B3PW91 gives LuK3H2F4 (C2/m) a calculated energy band gap of 6.03 eV.

vdW-DF predicts that In7GaSe4S4 (P3m1) has a calculated energy band gap of 0.76 eV.

rev-vdW-DF2 gives ordered GaTe0.5Se0.25S0.25 (Pm) a calculated energy band gap of 0.19 eV.

optB88-vdW predicts that RaSrCaFeS6 (F-43m) (no spin) has a calculated energy band gap of 0.00 eV.